Computed values

At the r2SCAN level, BeTi (R-3m) shows a lattice constant a of 4.143 Å, a lattice constant c of 5.073 Å, a density of 3.758 g/cm³, a mean distance to the nearest neighbour of 2.536 Å and a mean distance from Be to its 8 nearest neighbours of 2.537 Å.
At the PBEsol level, AlBi2O6Ti (R-3) shows a lattice constant a of 5.540 Å, a lattice constant c of 12.90 Å, a density of 8.552 g/cm³, a mean distance to the nearest neighbour of 2.027 Å and a shortest distance between two atoms of 1.918 Å.
According to PBE+D3(BJ), α-titanium tribromide has a lattice constant a of 6.295 Å, a lattice constant c of 18.52 Å, a density of 4.507 g/cm³, a mean distance to the nearest neighbour of 2.570 Å and a mean spacing of the layers of 6.174 Å. Experimentally, it has a = 6.47 Å (BiI3 type) and a density of 4.24 g/cm³ (rhombohedral, X-ray diffraction).
According to PBEsol, Mo substituting for W (next to 2 Ge and 8 Si) in W4Ge3Si5 (Amm2) (25% Mo) has a lattice constant a of 9.168 Å, a lattice constant b of 4.588 Å, a lattice constant c of 7.967 Å, a mean distance from the doped site to its 10 nearest neighbours of 2.641 Å and a change in volume per atom of -0.135 %.
According to PBEsol, a Cd dopant on a Ga site (Cd_Ga) (4-fold site) in Ga4Sr (I4/mmm) (2.78% Cd substitution) has a lattice constant a of 4.419 Å, a lattice constant c of 10.61 Å, a mean distance from the doped site to its 4 nearest neighbours of 2.697 Å and a change in volume per atom of 0.775 %.
At the PBEsol level, Ge2Si2TiW (F222) shows a lattice constant a of 4.733 Å, a lattice constant b of 8.373 Å, a lattice constant c of 8.674 Å, a density of 8.369 g/cm³, a mean distance to the nearest neighbour of 2.549 Å and a shortest distance between two atoms of 2.530 Å.
At the PBE level, AgInSn (Cm) shows a lattice constant a of 11.02 Å, a lattice constant b of 4.254 Å, a lattice constant c of 3.140 Å, a density of 7.987 g/cm³, a mean distance to the nearest neighbour of 3.089 Å and a β of the conventional cell of 105.3 °.
At the r2SCAN level, Ba2ZrTiO6 (P4mm) shows a lattice constant a of 5.769 Å, a lattice constant c of 4.194 Å, a density of 6.064 g/cm³, a mean distance to the nearest neighbour of 2.147 Å and a mean distance from Ti to its 5 nearest neighbours of 1.950 Å.
At the r2SCAN level, Ge3Mo8Si3V2 (C2) shows a lattice constant a of 10.84 Å, a lattice constant b of 9.721 Å and a lattice constant c of 4.844 Å.
According to r2SCAN, P2SrZn2 (C2/m) has a lattice constant a of 7.064 Å, a lattice constant b of 4.079 Å, a lattice constant c of 7.105 Å, a density of 4.547 g/cm³, a mean distance to the nearest neighbour of 2.572 Å and a mean distance from Sr to its 6 nearest neighbours of 3.064 Å.
At the PBE level, Sn substituting for In (next to 4 Au, 2 Hf, 4 In and 2 Zr) in HfZr3Au6In6 (I-42m) (8.33% Sn) shows a lattice constant a of 6.072 Å, a lattice constant c of 17.79 Å, a mean distance from the doped site to its 12 nearest neighbours of 3.108 Å and a change in volume per atom of 0.129 %.
According to LDA, AsGaInSb (R3m) has a lattice constant a of 4.262 Å and a lattice constant c of 21.13 Å.
According to PBE, Pb substituting for Al in Hf2CuAl3 (R-3m) (1 in 12) has a lattice constant a of 5.322 Å, a lattice constant c of 12.52 Å, a mean distance from the doped site to its 6 nearest neighbours of 2.759 Å and a change in volume per atom of 2.568 %.
According to PBEsol, a Cd dopant on an Y site (Cd_Y) in lanthanum yttrium oxide (LaYO3) (P3m1) (substitution level 1/6) has a lattice constant a of 3.794 Å, a lattice constant c of 5.908 Å, a mean distance from the doped site to its 4 nearest neighbours of 2.259 Å and a change in volume per atom of 0.483 %.
According to PBE, a S dopant on a Se site (S_Se) in orthorhombic copper diselenide (12.5% S substitution) has a lattice constant a of 5.006 Å, a lattice constant b of 6.202 Å, a lattice constant c of 3.795 Å, a mean distance from the doped site to its 4 nearest neighbours of 2.420 Å and a change in volume per atom of -1.956 %.
According to PBEsol, O substituting for N (next to 3 Hf and 3 Ti) in HfZrTiN3 (P3m1) (1 in 12) has a lattice constant a of 3.141 Å, a lattice constant c of 7.641 Å, a mean distance from the doped site to its 6 nearest neighbours of 2.273 Å and a change in volume per atom of 0.264 %.